| Compound | Case | Theory | Remark | Vertical transition level relative to the valence band maximum of InP, q = +2 → +1 [eV] | Franck-Condon shift in the final state of the +2 → +1 charge transition [eV] | Mass-weighted atomic displacement on charge capture or emission, ΔQ (+2/+1) [amu^½ Å] |
|---|---|---|---|---|---|---|
| an In vacancy near the interface of Al2O3 on In-terminated InP(001) | 0.2 Å into the InP from interface 1, the upper cation-terminated (001) face of InP against Al2O3, at a site bonded to 3 O + 2 P | HSE06 | one site in one model; a metastable level; the defect moves or rebonds away from this site; includes a wider rearrangement of the stack; this method missed its lab check | 0.89 | 0.87 | 3.9 |